First-principles data

| crystal | symmetry | system | theory | remark | substitution energy [eV] |
|---|---|---|---|---|---|
| Nb4Mo3Rh | Pmmm | Hf substituting for Nb (next to 4 Mo and 4 Rh), 1 in 16 | r²SCAN+SOC | doubtful: it includes the strain energy of another functional's geometry | -0.52 |
| hexagonal Sc₅Ge₃ | P6₃/mcm | Na-for-Sc substitution (15-fold site), site fraction 1/20 | vdW-DF-C09 | doubtful: it includes the strain energy of another functional's geometry | 2.06 |